Computed values

(331) LiScSb surface (F$\bar{4}$3m)
functional: DFT (r2SCAN)
surface energy: 0.2 J/m^2